| Formula | Space group | Theory | Bulk modulus [GPa] |
|---|---|---|---|
| trigonal Al1 In1 N3 Sc1 | P3m1, No. 156 | PET-MAD-S 1.6 (machine-learned potential) | 217 |